Computed values

ordered Hf0.5Zr0.5O2 [Pc, #7], Hf-site Sb (Sb_Hf), ordered alloy, ground-state structure in each charge state by HSE06 (remark: not checked against measurements) -> lowest principal value of the elastic dipole tensor for q = -1, EF = E_VBM (positive = expansive) 10.9 eV, median eigenvalue of Pij for q = -1 and EF = Ev (positive = lattice expansion) 12.1 eV, P1 in the -1 charge state for EF = Ev (elastic dipole principal values ordered P1 ≥ P2 ≥ P3, positive for dilatation of the crystal) 16.0 eV
the gas-phase reaction Nb(iPr)F4 → NbF4 + iPr by PBE0-D3(BJ) -> Nb-L bond length in the reactant (L = leaving ligand, bound through C) 2.139 angstrom, summed Wiberg-Mayer bond order to the departing ligand 0.88, relaxed force constant of the dissociating bond 196 N/m, net Bader charge on the leaving group in the reactant -0.23 e, De to unrelaxed fragments 285 kJ mol⁻¹
otherwise H-covered Si(001)-2×1, reaction AsH3(g) → AsH2* + H* (dissociative adsorption; AsH2 goes to the Si atom and H to the Ge atom) at the two atoms of one dimer (bare Si and bare Ge), 2.36 nm² cell by transition-state theory on r2SCAN+rVV10 (remark: this method missed its lab check on barriers) -> log10 r (r in s⁻¹ per free site), from the gas phase at 1 Torr and 400 °C 4.4, log10 r (r in s⁻¹ per free site), from the gas phase at 1 Torr and 600 °C 4.0, log10 r (r in s⁻¹ per free site), from the gas phase at 1 Torr and 800 °C 3.8, log10 r (r in s⁻¹ per free site), from the gas phase at 1 Torr and 1000 °C 3.6, log k (base 10, s⁻¹) referenced to the adsorbed state, T = 400 °C 8.8, log k (base 10, s⁻¹) referenced to the adsorbed state, T = 600 °C 9.7
surface formed by adsorbing HCl on bare rutile TiO2(110) at an areal density of 3.5 nm⁻², periodic surface cell, 1.15 nm² in area by r2SCAN+rVV10 (remark: a rebuilt layer, which a real surface needn't reach; sensitive to the slab's thickness) -> mean atoms-in-molecules (AIM) charge by Bader partitioning for added H with O coordination number 1 0.63 e, average H–O bond length of added H bonded to 1 O 0.979 angstrom
a-InGaZnO4 (low density, 5.24 g/cc), O vacancy (charge +1; the missing O was bonded to 2 Ga and 1 Zn; nearest metals Ga at 1.8 Å, Zn at 2.1 Å, Ga at 2.7 Å, Zn at 3.1 Å and Zn at 3.6 Å) by LAK on r2SCAN geometries (remark: not checked against measurements; a learned potential made the glass; this form is never the stable one in HSE06) -> root-mean-square width of the entire electron spin resonance spectrum arising from indium, gallium and hydrogen hyperfine interactions 111.0 mT, standard deviation of the full EPR spectrum due to In, Ga and H hyperfine splittings excluding the largest-contributing nucleus 8.2 mT, spin delocalization (participation ratio, fraction of the ~170-atom cell) 0.028
polar orthorhombic (Pca21) ZrO2 with Ce on 6.25% of the cation sites, (111) film at -1% biaxial strain, one quasi-random Zr30Ce2O64 cell, uniform polarization reversal through the tetragonal structure by HSE06 on r2SCAN+rVV10 geometries -> calculated electronic band gap (at the transition state) 4.19 eV
polar orthorhombic (Pca21) Hf0.5Zr0.5O2 with Ti on 6.25% of the cation sites, (001) film at -1% biaxial strain, one quasi-random Hf15Zr15Ti2O64 cell, uniform polarization reversal through the tetragonal structure by r2SCAN+rVV10 -> V/N_cation at the transition state 32.86 Å^3, calculated electronic band gap (at the transition state) 3.61 eV
Ir [Fm-3m, #225], molybdenum replacing iridium at the 60-degree (1/2)⟨110⟩ dislocation, b = 1/2⟨110⟩, line direction ⟨110⟩, slip plane (111), defect spacing of 8.1 Å along the line by RPBE on PBEsol geometries (remark: the same calculation in r2SCAN missed its lab check in other metals) -> dislocation binding energy Eb (Eb > 0 means attraction) 0.25 eV
gas-phase formation of TiBr3Cl and SiH2BrCl from TiBr4 and SiH2Cl2 via ligand exchange by CCSD(T)//ωB97X-D3(BJ) (remark: not checked against measurements; its basis overbinds saddles with such heavy atoms, so the barrier is probably too low) -> ΔH‡(298 K) relative to separated reactants on the singlet surface 107.0 kJ mol⁻¹
a regular O atom near the interface of amorphous Al2O3 on amorphous In3GaZn2O8, 6.7 Å into the amorphous In3GaZn2O8 from interface 2, total charge +1, reaction: O-H → H on another O, sought towards the channel's middle by r2SCAN (remark: one path at one site in one model; not checked against measurements) -> activation barrier in the forward direction 0.16 eV, backward barrier 0.20 eV, reaction energy ΔEr (EFS − EIS) -0.04 eV
the reaction Co(acac)3* → Co(CH3C(O)CHC(CH2)O)(acac)2* + H* on Al/Co-terminated CoAl(110), acac: acetylacetonate by harmonic transition-state theory on optB88-vdW//rev-vdW-DF2 (remark: the same calculation in rev-vdW-DF2 missed its lab check on barriers; close to its periodic image, so may depend on the cell's size) -> log10 of the site-normalized backward rate constant in s⁻¹ at unit coverages, 300 °C 1.8
the gas-phase dissociative electron attachment e⁻ + SeS → Se⁻ + S by CCSD(T)//ωB97X-D3(BJ) (remark: not checked against measurements) -> thermochemical threshold at 0 K 1.72 eV
first intermediate in the aqueous oxidation of the Ge-Si bond of Ge(SiH3)(OH)2-SiH3 (a cluster model of SiGe) by H2O2, 1 further explicit water, etchant at 1 mol/L, multistep oxidation; at this point: with the bond whole by ωB97M-V/SMD//B3LYP-D4 -> Ge-Si Wiberg bond order (bond to the leaving group) 0.81, intrinsic atomic orbital (IAO) charge on the Ge center 0.75 e, partial charge on the leaving silicon from intrinsic atomic orbital analysis 0.63 e
the gas-phase reaction Ti(NHMe)(NMe2)3 → Ti(NMe2)3 + NHMe by PBE0-D3(BJ) (remark: not checked against measurements) -> bond dissociation enthalpy (BDE) at 298 K 334.9 kJ mol⁻¹, entropy change of the reaction at 298 K and 1 bar 168 J/(mol K)
bare Ru(0001), reaction Mo(NMe2)4 → Mo(NMe2)3* + NMe2* (Mo(NMe2)4 = tetrakis(dimethylamido)molybdenum), 1.01 nm² cell, gas at 10 Pa by transition-state theory on optB88-vdW//r2SCAN+rVV10 (remark: r2SCAN+rVV10 missed its lab check on sticking probabilities; a structure isn't fully relaxed; crowded by its periodic images; the path was followed in a higher electronic state; with estimated vibrations) -> log10(k/s⁻¹) from the adsorbed state at 250 °C 10.3
diamond cubic Si [Fd-3m], Ge on Si's site next to interstitial H, net spin 0 μB at charge +1 and 1 μB at charge 0 by HISS (remark: one charge is never the lowest (negative U)) -> mass-weighted displacement ΔQ between charge states +1 and 0 0.85 amu^½ Å, largest single-atom relaxation between charge states +1 and 0 0.08 angstrom
Sn_Al in IrAl(110) (top surface layer, Al/Ir-terminated) by rev-vdW-DF2 (remark: this method missed its lab check on pure metals) -> substitutional energy of Sn at the Al site (reference states: crystalline α-Sn and Al) 0.20 eV, E_seg (vs. equivalent site 4.4 Å deep, negative when this site is preferred) -2.66 eV
a-Si3N4 surface at coverages of 4.3 nm⁻² for NH2 and 4.3 nm⁻² for NH, F atom (bonded to W, and to Si of the surface) of intact adsorbed WF6, coverage 0.86 × 10¹⁴ cm⁻² by r2SCAN on r2SCAN+rVV10 geometries (remark: one small patch, and a learned potential made the glass; the surface is metastable, as it has a lower form; partly dissociated, with a bond stretched by over 18%) -> ground-state partial charge on F from Bader analysis -0.80 e, final-state Bader charge of F, including the core-hole charge -0.06 e, adsorbate's uptake of Bader electrons in response to core ionisation (overstates the charge transfer) 0.19
gas-phase dissociation Si(CH2SiMe3)F3⁻ → Si(CH2SiMe3)F2⁻ + F by ωB97M-V//ωB97X-D3(BJ) (remark: not checked against measurements; the ion is at best metastable; a dipole-bound anion wouldn't show in this basis) -> dissociation energy D_0 4.37 eV
interstitial Zn atom in low-density a-SiO2, charge state 0, averaged over the lowest-energy site in each cell by r2SCAN (remark: this method missed its lab check; the glass is a bond-switching model) -> shortest interatomic distance from Zn 3.62 angstrom
erbium-doped wurtzite GaN (8.33% of cation sites), stress-free, Ga44Er4N48 SQS supercell, one configuration by r2SCAN+rVV10 -> volume per cation 23.50 Å^3, ratio of the c to the a lattice parameter 1.614, average internal cell parameter u, in units of c 0.3792
Σ5 (210)[001] symmetric tilt grain boundary in CsCl-type RuAl by PBEsol (remark: not checked against measurements) -> excess energy of the grain boundary per unit area 1.248 J m⁻²
CHCHCHCHCHC* on N/Ti-terminated TiN(100) by RPBE//rev-vdW-DF2 (remark: the same calculation in rev-vdW-DF2 missed its lab check) -> formation energy relative to CH4(g) and H2(g) 10.38 eV
amorphous mixed oxide of indium, gallium and zinc in the atomic proportions 3:1:1, O atom (bonded to 2 In and 2 Ga; 2.50 Å from the defect) at an O vacancy holding one H (charge -1; as H on metal; the missing O was bonded to 3 In and 1 Ga; nearest metals Ga at 1.4 Å, In at 2.0 Å, In at 2.5 Å, In at 3.6 Å and Ga at 3.9 Å) by HSE06 on r2SCAN geometries (remark: such values missed their lab check; a learned potential made the glass; metals trap two of the electrons, and in HSE06 such forms are almost never as stable as charge +1) -> electric quadrupole coupling constant C_Q of the O-17 nucleus 2.39 MHz
Cu2O [Pn-3m, #224], Cu-site La (La_Cu) by r2SCAN -> Bader charge of the La atom in charge state +2 2.00 e
aluminum and cerium co-doped monoclinic Hf0.5Zr0.5O2 (P21/c) on 12.5% and 6.25% of cation sites respectively, with 3.12% of O sites vacant for charge compensation, stress-free, Hf13Zr13Al4Ce2O62 SQS supercell, one configuration by LDA (remark: not checked against measurements) -> smallest pseudocubic lattice constant 5.053 angstrom, pseudocubic lattice parameter bpc, with apc ≤ bpc ≤ cpc 5.105 angstrom, length of the longest pseudocubic cell edge 5.238 angstrom
Sn impurity at the bcc Mo Σ5 (210)[001] symmetric tilt GB, substituted for Mo, areal solute concentration 1.13 atoms/nm² by LAK + Landauer transport (remark: the same calculation in r2SCAN missed its lab check on pure metals' clean boundaries; may not be converged) -> excess specific resistance relative to the clean boundary 0.048 fΩ m², specific resistance 1.04 fΩ m², mean probability of electron backscattering at the interface 54.8 %, specific Landauer conductance (per unit area) 0.5273 ×10¹⁵ S/m²
B4 ZnO, O-site As (As_O), neutral defect, S = 1/2, concentration 1 × 10²⁰ cm⁻³, directionally averaged by PBEsol (partly with r2SCAN force constants) + T-matrix and Boltzmann transport (remark: the same calculation in r2SCAN missed its lab check; leaves out scattering by the defect's spin or reorientation; sensitive to a small gap between the defect's levels) -> relative reduction in κph (300 K) 50 %, defect-induced thermal resistivity at 300 K 21 m K/kW
a-HfO2 slab with 6.7 surface OH per nm², reaction O-H* + HfI4 → O-HfI3* + HI at a full inhibitor layer of trimethoxy(propyl)silane (bound by Si(nPr)(OMe)3 + H* → SiC5H13O2* + CH4O; 2.5 per nm²), less one molecule per cell,, 1.19 nm² of surface per supercell by HSE06-D3(BJ)//r2SCAN+rVV10 (remark: not checked against measurements; from a constrained structure, not a true saddle; one patch of a glass that a learned potential made; the constraint may raise the top; the true top may be higher) -> apparent barrier (transition state vs. separated reactants) -0.58 eV, activation barrier from the adsorbed state 1.29 eV, shift of the transition-state energy by the inhibitor, inhibited less uninhibited surface, each at its best site 2.03 eV
aqueous-phase [Co(C2H4NO2)(H2O)4]2+, octahedral, singlet, ligand bound by 1 amine N and 1 carboxyl O; ligand, in any protonation state: glycinate by ωB97M-V/SMD//B3LYP-D4 with no outer waters -> orbital energy of the HOMO -10.754 eV, E(LUMO) (may correspond to a diffuse state) -0.833 eV, ΔE_solv (continuum model) -1035.8 kJ mol⁻¹, molecular dipole moment referenced to the center of mass 16.89 D
Cl-covered Si0.75Ge0.25(001) 2×1 surface, epitaxially strained by −1.0% to match Si, reaction H(g) + Cl* → HCl(g) (abstraction by a radical) at a surface Si atom, slab model with a 2.36 nm² lateral cell by r2SCAN+rVV10 (remark: this method missed its lab check on barriers; one random arrangement of the alloy) -> activation energy from the adsorbed state 0.25 eV, apparent activation energy (TS relative to the separated reactants) 0.18 eV, Ea,rev (from adsorbed products) 0.81 eV, overall reaction barrier, maximum energy rise from any state to a subsequent state, including product desorption 0.26 eV
cubic Sc2O3 [Ia-3, #206], vacancy-vacancy pair (Va_O–Va_O), most stable configuration of each charge state by HSE06 (remark: not checked against measurements) -> P_min (q = 0), lowest principal value of the elastic dipole tensor Pij (P > 0 for expansion) -1.1 eV, median of the three elastic dipole tensor eigenvalues for the defect with charge 0 (positive when the crystal tends to expand) -0.5 eV, elastic dipole tensor, max. principal value (q = 0, > 0 for expansion) 1.5 eV